Compound  Space group  System  Functional  Remark  Result
Ir4Si5  P21/m  r2SCAN structure, axes b < a < c  GGA-PBEsol  -  product ρλ of resistivity and mean free path (constant mean free path, from the conductivity's mean over directions) 28.8 ×10⁻¹⁶ Ω m²
HgCd<sub>2</sub>  I4/mmm  crystal structure from r2SCAN  r²SCAN  -  product ρλ of resistivity and mean free path (constant mean free path, along a) 11.0 ×10⁻¹⁶ Ω m²; product ρλ of resistivity and mean free path (constant mean free path, along c) 10.7 ×10⁻¹⁶ Ω m²; product ρλ of resistivity and mean free path (constant mean free path, from the conductivity's mean over directions) 10.9 ×10⁻¹⁶ Ω m²
LaNi  Cmcm  DFT-r2SCAN optimised structure, a<sub>0</sub> < c<sub>0</sub> < b<sub>0</sub>  r²SCAN  -  product ρλ of resistivity and mean free path (constant mean free path, along a) 11.2 ×10⁻¹⁶ Ω m²; product ρλ of resistivity and mean free path (constant mean free path, along b) 19.9 ×10⁻¹⁶ Ω m²; product ρλ of resistivity and mean free path (constant mean free path, along c) 8.65 ×10⁻¹⁶ Ω m²; product ρλ of resistivity and mean free path (constant mean free path, from the conductivity's mean over directions) 11.8 ×10⁻¹⁶ Ω m²
LaTiGe<sub>3</sub>  P6<sub>3</sub>/mmc  crystal structure from r2SCAN  HSE  -  product ρλ of resistivity and mean free path (constant mean free path, along a) 31.5 ×10⁻¹⁶ Ω m²; product ρλ of resistivity and mean free path (constant mean free path, along c) 29.8 ×10⁻¹⁶ Ω m²; product ρλ of resistivity and mean free path (constant mean free path, from the conductivity's mean over directions) 30.9 ×10⁻¹⁶ Ω m²
LuCuSn  P6<sub>3</sub>mc  crystal structure from r2SCAN  HSE  -  product ρλ of resistivity and mean free path (constant mean free path, along a) 47.2 ×10⁻¹⁶ Ω m²; product ρλ of resistivity and mean free path (constant mean free path, along c) 112 ×10⁻¹⁶ Ω m²; product ρλ of resistivity and mean free path (constant mean free path, from the conductivity's mean over directions) 58.6 ×10⁻¹⁶ Ω m²
NaPd<sub>3</sub>O<sub>4</sub>  Pm-3n  crystal structure from r2SCAN  HSE  -  product ρλ of resistivity and mean free path (constant mean free path) 22.3 ×10⁻¹⁶ Ω m²
CaCdSn  P-62m  crystal structure from r2SCAN  GGA-PBEsol  -  product ρλ of resistivity and mean free path (constant mean free path, along a) 61.0 ×10⁻¹⁶ Ω m²; product ρλ of resistivity and mean free path (constant mean free path, along c) 80.1 ×10⁻¹⁶ Ω m²; product ρλ of resistivity and mean free path (constant mean free path, from the conductivity's mean over directions) 66.2 ×10⁻¹⁶ Ω m²
Sr<sub>2</sub>Pt<sub>2</sub>In  C2/c  relaxed using the r2SCAN functional, b the shortest axis and a the longest  LAK  -  product ρλ of resistivity and mean free path (constant mean free path, from the conductivity's mean over directions) 41.9 ×10⁻¹⁶ Ω m²
TiAl3-type TaGa<sub>3</sub>  -  crystal structure from r2SCAN  GGA-PBEsol  -  product ρλ of resistivity and mean free path (constant mean free path, along a) 38.0 ×10⁻¹⁶ Ω m²; product ρλ of resistivity and mean free path (constant mean free path, along c) 30.1 ×10⁻¹⁶ Ω m²; product ρλ of resistivity and mean free path (constant mean free path, from the conductivity's mean over directions) 34.9 ×10⁻¹⁶ Ω m²
MoRhP  Pnma  r2SCAN cell and atomic positions, with c > a > b  GGA-PBEsol  -  product ρλ of resistivity and mean free path (constant mean free path, along a) 34.4 ×10⁻¹⁶ Ω m²; product ρλ of resistivity and mean free path (constant mean free path, along b) 16.3 ×10⁻¹⁶ Ω m²; product ρλ of resistivity and mean free path (constant mean free path, along c) 39.7 ×10⁻¹⁶ Ω m²; product ρλ of resistivity and mean free path (constant mean free path, from the conductivity's mean over directions) 26.0 ×10⁻¹⁶ Ω m²
YNiAl<sub>4</sub>  Cmcm  DFT-r2SCAN optimised structure, a<sub>0</sub> < c<sub>0</sub> < b<sub>0</sub>  HSE  -  product ρλ of resistivity and mean free path (constant mean free path, along a) 12.2 ×10⁻¹⁶ Ω m²; product ρλ of resistivity and mean free path (constant mean free path, along b) 32.4 ×10⁻¹⁶ Ω m²; product ρλ of resistivity and mean free path (constant mean free path, along c) 14.4 ×10⁻¹⁶ Ω m²; product ρλ of resistivity and mean free path (constant mean free path, from the conductivity's mean over directions) 16.5 ×10⁻¹⁶ Ω m²
tetragonal dichromium boride  -  crystal structure from r2SCAN  GGA-PBEsol  the lattice has imaginary phonons at 295 K in one or more functionals  product ρλ of resistivity and mean free path (constant mean free path, along a) 10.7 ×10⁻¹⁶ Ω m²; product ρλ of resistivity and mean free path (constant mean free path, along c) 5.27 ×10⁻¹⁶ Ω m²; product ρλ of resistivity and mean free path (constant mean free path, from the conductivity's mean over directions) 7.98 ×10⁻¹⁶ Ω m²